crystal, functional, distance to the nearest Ru atom (at its lowest site) [Å], height above the clean surface's outermost atom (at its lowest site) [Å], Bader charge (at its lowest site) [e], magnitude of its Hirshfeld spin moment (at its lowest site) [μB]
a single Mg adatom on Ru(10-10), DFT-PBEsol, 2.72, 1.68, 1.24, 0.00